{"compound": "a-InGaZnO4 at a low density of 5.24 g/cm³", "system": "Ga atom (bonded to 4 O; 3.31 Å from the defect) at an O vacancy holding one H (charge +1; as H on metal; the missing O was bonded to 2 Ga and 1 Zn; nearest metals Ga at 1.8 Å, Ga at 1.9 Å, Zn at 2.6 Å, Zn at 3.0 Å and Zn at 3.2 Å)", "method": "LAK on r2SCAN geometries", "remark": "such values missed their lab check; a learned potential made the glass", "C_Q(⁷¹Ga) [MHz]": -5.8}